Simulation summary

Compound, Space group, System, Method, Valence-band DOS mass m*_DOS based on HSE06 band energies [m₀]
NaBaHgBi, F-43m, carriers: holes, "PBEsol, with HSE06's band energies", 1.98